Calculated properties

calcium copper phosphide (Ca<sub>4</sub>CuP<sub>3</sub>) (space group P6<sub>3</sub>/mmc)
functional: r2SCAN meta-GGA
static dielectric constant: 16

GeAsTe (space group Pnna)
functional: r²SCAN and r²SCAN+rVV10
static dielectric constant: 12

AgCu<sub>2</sub>PSe<sub>4</sub> (space group I-42m)
functional: r2SCAN meta-GGA
static dielectric constant: 13

corundum-type Tm<sub>2</sub>S<sub>3</sub>
functional: r2SCAN meta-GGA
static dielectric constant: 15

silver cobalt fluoride (AgCoF<sub>3</sub>) (space group R-3c)
functional: r²SCAN+U and HSE06
static dielectric constant: 10

CdGeN<sub>2</sub> (space group I-42d)
functional: r2SCAN meta-GGA
static dielectric constant: 12

CuMn<sub>2</sub>(PO<sub>4</sub>)<sub>2</sub> (space group P-1)
functional: r²SCAN+U and HSE06
static dielectric constant: 7

lutetium bismuth oxide (Lu<sub>3</sub>BiO<sub>3</sub>) (space group C2/m)
functional: r2SCAN meta-GGA
static dielectric constant: 28

CdInPS (space group R3m)
functional: r²SCAN and r²SCAN+rVV10
static dielectric constant: 11

lithium scandium oxide (LiScO<sub>2</sub>) (space group I4<sub>1</sub>/amd)
functional: r2SCAN meta-GGA
static dielectric constant: 23

huntite-type GdFe<sub>3</sub>(BO<sub>3</sub>)<sub>4</sub>
functional: r²SCAN+U and HSE06
static dielectric constant: 16

ScAsO<sub>3</sub> (space group R3m)
functional: r2SCAN meta-GGA
static dielectric constant: 9

LiBa<sub>4</sub>CuO<sub>4</sub>(CO<sub>3</sub>)<sub>2</sub> (space group I-42m)
functional: r2SCAN meta-GGA
static dielectric constant: 18

CsFe(SO<sub>4</sub>)<sub>2</sub> (space group P-3)
functional: r²SCAN+U and HSE06
static dielectric constant: 8

tantalum vanadium oxide (TaV<sub>2</sub>O<sub>6</sub>) (space group P1)
functional: r²SCAN+U and HSE06
static dielectric constant: 16

Sn(SeO<sub>3</sub>)<sub>2</sub> (space group P2<sub>1</sub>/c)
functional: r2SCAN meta-GGA
static dielectric constant: 9